Calculated properties

TiSnO3 (titanium tin oxide) in No. 163, carriers: holes | HSE | smallest eigenvalue of the HSE06 hole effective mass tensor: 0.47 m0 | HSE06 hole effective mass along the heaviest direction: 0.49 m0 | assured HSE06 hole DOS effective mass: 0.47 m0 | p-type Fermi surface complexity factor calculated with the HSE06 hybrid functional: 1.0 | assured hole Fermi surface complexity factor (HSE06): 1.0 | min[E_VB1(k) − E_VB2(k)] for the top two valence bands near the VBM (HSE06): 0.64 eV
Ag3Ge5P6 in No. 217, carriers: holes | HSE | smallest eigenvalue of the HSE06 hole effective mass tensor: 0.66 m0 | HSE06 hole effective mass along the heaviest direction: 0.66 m0 | assured HSE06 hole DOS effective mass: 5.22 m0 | p-type Fermi surface complexity factor calculated with the HSE06 hybrid functional: 22.3 | assured hole Fermi surface complexity factor (HSE06): 22.3 | min[E_VB1(k) − E_VB2(k)] for the top two valence bands near the VBM (HSE06): 0.85 eV
BeGa2O4 (beryllium gallium oxide) in No. 62, carriers: holes | HSE | smallest eigenvalue of the HSE06 hole effective mass tensor: 1.35 m0 | HSE06 hole effective mass along the heaviest direction: 2.09 m0 | assured HSE06 hole DOS effective mass: 1.47 m0 | p-type Fermi surface complexity factor calculated with the HSE06 hybrid functional: 0.9 | assured hole Fermi surface complexity factor (HSE06): 0.9 | min[E_VB1(k) − E_VB2(k)] for the top two valence bands near the VBM (HSE06): 0.14 eV
Au3Cr7O12 in P63/mcm, carriers: holes | HSE (remark: without spin-orbit coupling) | smallest eigenvalue of the HSE06 hole effective mass tensor: 0.42 m0 | assured HSE06 hole DOS effective mass: 4.67 m0 | p-type Fermi surface complexity factor calculated with the HSE06 hybrid functional: 20.4 | assured hole Fermi surface complexity factor (HSE06): 20.4 | min[E_VB1(k) − E_VB2(k)] for the top two valence bands near the VBM (HSE06): 0.00 eV
ordered ZrTe0.25S2.75 in No. 6, carriers: holes | HSE | smallest eigenvalue of the HSE06 hole effective mass tensor: 0.13 m0 | assured HSE06 hole DOS effective mass: 1.69 m0 | p-type Fermi surface complexity factor calculated with the HSE06 hybrid functional: 10.0 | assured hole Fermi surface complexity factor (HSE06): 10.0 | min[E_VB1(k) − E_VB2(k)] for the top two valence bands near the VBM (HSE06): 0.81 eV
tetragonal zirconia, carriers: holes | HSE | smallest eigenvalue of the HSE06 hole effective mass tensor: 1.04 m0 | HSE06 hole effective mass along the heaviest direction: 2.67 m0 | assured HSE06 hole DOS effective mass: 3.09 m0 | p-type Fermi surface complexity factor calculated with the HSE06 hybrid functional: 10.5 | assured hole Fermi surface complexity factor (HSE06): 3.0 | min[E_VB1(k) − E_VB2(k)] for the top two valence bands near the VBM (HSE06): 0.00 eV
HgVO3 (mercury vanadium oxide) in No. 2, carriers: holes | HSE | smallest eigenvalue of the HSE06 hole effective mass tensor: 0.37 m0 | HSE06 hole effective mass along the heaviest direction: 25.09 m0 | assured HSE06 hole DOS effective mass: 1.85 m0 | p-type Fermi surface complexity factor calculated with the HSE06 hybrid functional: 3.2 | assured hole Fermi surface complexity factor (HSE06): 2.9 | min[E_VB1(k) − E_VB2(k)] for the top two valence bands near the VBM (HSE06): 1.16 eV
Sr3PbO4 in I-43m, carriers: holes | HSE | smallest eigenvalue of the HSE06 hole effective mass tensor: 0.27 m0 | HSE06 hole effective mass along the heaviest direction: 0.27 m0 | assured HSE06 hole DOS effective mass: 0.26 m0 | p-type Fermi surface complexity factor calculated with the HSE06 hybrid functional: 0.9 | assured hole Fermi surface complexity factor (HSE06): 0.9 | min[E_VB1(k) − E_VB2(k)] for the top two valence bands near the VBM (HSE06): 1.66 eV